Formula, Symmetry, Case, Theory, Remark, Result
TaBiO4, I4_1/amd, -, DFT (LDA), -, mh* (harmonic average over directions) 0.780 m0
ZnNiCoZr, F222, -1.5% biaxial strain in the (110) plane, DFT (r2SCAN), -, longest Co bond length in the first coordination shell 2.604 angstrom; (110) out-of-plane strain 1.970 %
CoLa, P6_3/mmc, -1% biaxial strain in the (0001) plane, PBEsol+SOC, doubtful, net magnetic moment μ 0.3 μ_B/atom
WOs2Ga, P4/mmm, -, DFT (r2SCAN), -, computed energy gap 0.0 eV
Cu2BeGeS4, I-4, -, PET-OMAD-S+D3(BJ) (machine-learned potential), -, bulk modulus B0 95 GPa
LiPd2In, Fm-3m, -, SevenNet-l3i5 (machine-learned potential), -, elastic constant C11 84.49 GPa; elastic constant C12 100.0 GPa; elastic constant C44 31.10 GPa
NiPd2Sc, P4/mmm, spins alternating (110) planes, DFT-PBEsol, -, density of states N(E) averaged over approximately EF ± 0.4 eV 0.934 states/eV per atom; largest local spin magnetic moment μ_spin 0.000 μB; ΔE relative to the ferromagnetic (FM) start -4.27 meV per Ni atom
SnSrCu2Se4, I-42m, at 6 GPa, DFT (r2SCAN), -, unit-cell parameter a 6.731 angstrom; c 7.851 angstrom; mass density 6.062 g/cm^3; ⟨dNN⟩ 2.541 angstrom; minimum first-shell coordination distance d_min of Se 2.460 angstrom; longest Se bond length in the first coordination shell 2.501 angstrom